First-principles data

[r2SCAN meta-GGA] LiV2ReO9 (P-3m1): static dielectric constant κ = 6.8
[r²SCAN+rVV10] Cu2MoTe4 (I-42m): average volume per atom = 27.6 A^3/atom
[phonons alone in r²SCAN, at 300 K] SrIn2 (P6_3/mmc): electronic mean free path ℓ at room temperature calculated with r²SCAN = 32.5 nm
[HSE06 hybrid DFT] BaSb2S4 (P2_1): computed energy gap = 1.64 eV
[r2SCAN meta-GGA] alpha-BaZr(PO4)2 (C2/m): average volume per atom = 15.0 A^3/atom
[r2SCAN meta-GGA] MgPdSn (F-43m): lowest zone-centre optical mode frequency = 152 cm⁻¹, highest zone-centre vibrational wavenumber excluding the longitudinal-optical (LO) shift = 226 cm⁻¹
[DFT (PBE)] Sc3Zr3CuPb2 (P-62m): net magnetic moment μ = 0.04 μB per atom
[isotropic Eliashberg theory in r²SCAN] Pd2PtTl (I4/mmm): isotropic Eliashberg T_c (r2SCAN) = 0.0 K
[r2SCAN meta-GGA] LiScO2 (I4_1/amd): crystallographic density D_x = 3.42 g/cm^3, energy relative to competing phases = -79 meV per atom
[r²SCAN+D4] LiSc(CN2)2 (P2/m): static dielectric constant κ = 15.3
[r²SCAN+D4] rhombohedral perovskite HgTiO3 (R3c) (remark: without LO-TO splitting): top zone-centre optical mode = 774 cm⁻¹
[r²SCAN, static, by perturbation theory] LiAl(TeO3)2 (P3m1): zero-frequency second-order non-linear optical coefficient d of the powder = 3.71 pm/V, directional maximum of static d_SHG for like polarizations = 4.49 pm/V
[r²SCAN+rVV10] Cs2NaBP2 (C2/m): orientation-averaged dn/dp = 33.38 10⁻³ per GPa, stress-optical constant C_max = 80.12 per TPa, largest longitudinal-mode acousto-optic figure of merit = 70.4 10⁻¹⁵ s³/kg, maximum Brillouin figure of merit n⁷p²/(ρv) = 1684 10⁻⁹ m² s/kg
[r2SCAN meta-GGA] LaPtP (P63/mmc): net magnetic moment μ = 0.00 μB per atom
[PBEsol with the coupling to phonons] LaCuAl3 (I4mm): Sommerfeld coefficient = 3.93 mJ/(mol K²)
[r²SCAN, of the electrons alone, at long wavelengths] NaZnScSe3 (Pnma): optical birefringence = 0.436, index of refraction (n) = 2.521